DFT results

At the DFT (r2SCAN) level, cubic perovskite PbSnO3 (relaxed from Pmmm) (remark: doubtful: it includes the strain energy of another functional's geometry) shows a ΔE relative to Pm-3m of -0.05 meV per atom.
At the DFT (PBE) level, Ga3AlAs2P2 (space group P3m1) shows a calculated electronic band gap of 0.78 eV.